HSE06 run on three-coordinated Si defect (2 × Si, 1 × O neighbors) near the interface of Si(001) with HfO₂, 0.6 Å into the Si from interface 2, the lower (001) face of Si against HfO2, total charge -1, reaction: Si-H + H in a bond of the channel → bare Si + H2 (remark: one path at one site in one model; the bonds that change differ from those named; an end point may not be fully relaxed; the path dips below its end; this method missed its lab check) finished: energy of the final state relative to the neutral dangling bond alone, H2 in the gas and an electron at the conduction edge of Si = 0.18 eV